Crystal & Symmetry & System & Functional & Remark & Isotropic ¹⁷O hyperfine coupling a [MHz] & Axial ¹⁷O hyperfine coupling b (A∥ = a + 2b) [MHz] & Quadrupole coupling eQVzz/h of ¹⁷O [MHz] & Field-gradient asymmetry η & Net spin on the atom (in its Voronoi cell) [electrons] & Net s spin on the atom (in its PAW sphere) [electrons] \\
\hline
monoclinic HfO2 & P21/c & Pb on Hf's site, charge -1, spin 1/2, about C1 symmetry, nucleus: O with 3 Hf at 2.12 to 2.21 Å and 1 Pb at 2.40 Å, 2.4 Å from the atom with the most spin & DFT-HSE06 & this charge is never the stable one & -32.7 & -10.3 & -0.66 & 0.89 & 0.068 & 0.004 \\